Within ωB97M-V/SMD//B3LYP-D4, aqueous Zn(OH)(H2O)2-SeH (before any attack on the bond shown by the dash) is found to have a Zn(central)–Se(leaving) Wiberg index of 0.39, an IAO-derived charge of the zinc center of 1.45 e, a leaving-selenium IAO charge of -0.79 e, a HOMO level of -8.636 eV and a lowest unoccupied MO energy (orbital may be spatially diffuse) of 0.662 eV.
The Bi(Ge)-C(Ge) complex in diamond-cubic germanium (Fd3̄m) (at the measured lattice, charge 0, spin 1/2, about C3v symmetry, nucleus: Ge with 4 Ge at 2.43 to 2.45 Å, 6.61 Å from the atom with the most spin, mean of 3 alike) was studied in DFT-HSE06, where its ∫(ρ↑ − ρ↓) dV over the atom's Voronoi cell equals 0.017 electrons, its l = 0 projected spin population in the atom's PAW sphere equals 0.001 electrons, its spin-up minus spin-down p occupation in the atom's PAW sphere equals 0.004 electrons and its atomic d spin population ρd (PAW sphere) equals 0.002 electrons.